Calculated properties

When Rb2PrTe2I (space group P-3m1) is calculated with r²SCAN+rVV10, the formation energy is -1.67 eV per atom. We ran r²SCAN on the (114) surface of CrFe2Co4Pt9 (space group P4/mmm) (remark: on (114), with the saddle 0.09 eV below the gas) and found that its r2SCAN E_act for surface dissociation of H₂O (gas-phase initial state) is 0.00 eV. We ran r²SCAN on KNa₁₁BiNb₃O₁₆ (space group Cm, monoclinic) and found that its magnetic moment is 0.00 μB/atom. We ran r²SCAN on Mg₂₃ZnSb₄As₄N₈ (space group Amm2, orthorhombic) and found that its decomposition energy ΔEd (compound minus competing phases) is 25 meV/atom.